Computed values

Q: What does r2SCAN+rVV10 give for a 2-atom Ta cluster on monolayer 1T-SnS2 (lowest form found, including any reaction with the surface) (remark: it reacts with the surface, and a lower structure may well be missing)?
A: The minimum Ta-Ta interatomic distance in the cluster is 2.96 Å, the shortest distance to a surface S atom is 2.26 Å, the Bader net charge on the supported cluster (positive = electron-deficient) is 3.15 e, the total Hirshfeld spin moment of the cluster is 0.0 Bohr magnetons and the adhesion energy of the cluster to the support, without cluster relaxation energy (positive = attractive) is 13.62 eV.